Crystal & Case & Theory & Remark & Migration barrier in the easiest direction minus the bulk's, plus the segregation energy [eV] \\
\hline
diffusion of the pair of substitutional Mg and a vacancy on Si sites along the coincidence interface of tetragonal MoSi2(110) with Ti-terminated TiN(111) & 4:9 lattice match, 0.1° rotation, strains of 0.9% and 0.6% in TiN & RPBE & the same calculation in r2SCAN missed its lab check; an idealized interface; may be too low, as the bulk's cell is small & -0.15 \\